r2SCAN+rVV10 gives yellow-phase rubidium tin triiodide a shortest Sn–I distance of 2.99 angstrom and a shortest Rb–I distance of 3.78 angstrom. r2SCAN meta-GGA gives the plutonium nickel phosphide PuNiP (space group No. 194) a shortest Ni–P distance of 2.26 angstrom and a shortest Pu–Ni distance of 2.99 angstrom. r2SCAN meta-GGA predicts that intermetallic TiFe<sub>6</sub>Al<sub>6</sub> (space group No. 71) has a closest Fe–Fe contact distance of 2.44 angstrom, a shortest Fe–Al distance of 2.51 angstrom and a shortest Ti–Al distance of 2.76 angstrom. r2SCAN+rVV10 predicts that C7H8BrNO (space group P-1) has a shortest H–O distance of 0.99 angstrom, a shortest C–H distance of 1.08 angstrom, a shortest C–N distance of 1.31 angstrom, a shortest C–O distance of 1.35 angstrom, a closest C–C contact distance of 1.38 angstrom and a shortest C–Br distance of 1.91 angstrom. r2SCAN meta-GGA gives intermetallic Ca<sub>8</sub>Pt<sub>2</sub>Au<sub>3</sub> (space group No. 65) a shortest Ca–Pt distance of 3.03 angstrom and a shortest Ca–Au distance of 3.08 angstrom. r2SCAN+rVV10 gives La6 P2 Pt1 Se3 (space group No. 12) a shortest La–P distance of 2.96 angstrom, a shortest La–Pt distance of 2.96 angstrom and a shortest La–Se distance of 3.05 angstrom. r2SCAN+rVV10 gives Ca2SnTe3 (space group Immm) a shortest Ca–Te distance of 3.17 angstrom and a shortest Sn–Te distance of 3.17 angstrom. r2SCAN meta-GGA gives CeAs2P3 (space group P21/m) a closest P–P contact distance of 2.22 angstrom, a shortest As–P distance of 2.30 angstrom and a shortest Ce–P distance of 2.99 angstrom. r2SCAN+U gives the calcium copper tungsten oxide CaCuW<sub>2</sub>O<sub>8</sub> (space group No. 2) a shortest W–O distance of 1.75 angstrom, a shortest Cu–O distance of 1.89 angstrom and a shortest Ca–O distance of 2.28 angstrom. r2SCAN+rVV10 gives Y3Te2S (space group I4/mmm) a shortest Y–S distance of 2.60 angstrom and a shortest Y–Te distance of 3.00 angstrom. r2SCAN+U predicts that the vanadium oxide V<sub>4</sub>O<sub>9</sub> (space group No. 65) has a shortest V–O distance of 1.67 angstrom. r2SCAN+rVV10 predicts that the rubidium nickel platinum selenide Rb<sub>2</sub>NiPt<sub>2</sub>Se<sub>4</sub> (space group No. 69) has a shortest Ni–Se distance of 2.33 angstrom, a shortest Pt–Se distance of 2.46 angstrom and a shortest Rb–Se distance of 3.57 angstrom. r2SCAN meta-GGA gives intermetallic YCoNi (space group No. 187) a shortest Co–Ni distance of 2.28 angstrom and a shortest Y–Co distance of 2.97 angstrom. r2SCAN meta-GGA gives intermetallic La<sub>2</sub>AuIn<sub>8</sub> (space group No. 123) a shortest Au–In distance of 2.87 angstrom, a closest In–In contact distance of 3.12 angstrom and a shortest La–In distance of 3.31 angstrom. r2SCAN+rVV10 predicts that aluminium monotelluride (space group No. 166) has a closest Al–Al contact distance of 2.55 angstrom and a shortest Al–Te distance of 2.68 angstrom. r2SCAN+rVV10 gives ZnAmCl4 (space group I41/a) a shortest Zn–Cl distance of 2.28 angstrom and a shortest Am–Cl distance of 2.93 angstrom. r2SCAN+rVV10 gives the cesium yttrium neptunium selenide Cs<sub>2</sub>Y<sub>2</sub>NpSe<sub>6</sub> (space group No. 12) a shortest Np–Se distance of 2.83 angstrom, a shortest Y–Se distance of 2.87 angstrom and a shortest Cs–Se distance of 3.59 angstrom. r2SCAN meta-GGA gives intermetallic Ni<sub>5</sub>Zn<sub>4</sub>Al (space group No. 123) a shortest Ni–Al distance of 2.46 angstrom and a shortest Ni–Zn distance of 2.48 angstrom. r2SCAN meta-GGA gives the calcium tin sulfide Ca<sub>2</sub>SnS<sub>3</sub> (space group No. 164) a shortest Ca–S distance of 2.85 angstrom and a shortest Sn–S distance of 2.93 angstrom. r2SCAN meta-GGA predicts that Ni4Rh5 (space group I4/mmm) has a closest Ni–Ni contact distance of 2.53 angstrom and a closest Rh–Rh contact distance of 2.57 angstrom. r2SCAN meta-GGA gives intermetallic Ta<sub>3</sub>V<sub>2</sub>W (space group No. 65) a shortest Ta–W distance of 2.75 angstrom and a shortest Ta–V distance of 2.76 angstrom. r2SCAN meta-GGA predicts that Sc2NiPd (space group Fm-3m) has a shortest Sc–Ni distance of 2.79 angstrom and a shortest Sc–Pd distance of 2.79 angstrom. r2SCAN+U predicts that Cu5 Mo3 O30 Sr10 W2 (space group No. 2) has a shortest Mo–O distance of 1.91 angstrom, a shortest W–O distance of 1.91 angstrom, a shortest Cu–O distance of 1.97 angstrom and a shortest Sr–O distance of 2.63 angstrom. r2SCAN+rVV10 predicts that the potassium thallium rhodium chloride K<sub>2</sub>TlRhCl<sub>8</sub> (space group No. 10) has a shortest Rh–Cl distance of 2.34 angstrom, a shortest Tl–Cl distance of 2.51 angstrom and a shortest K–Cl distance of 3.02 angstrom.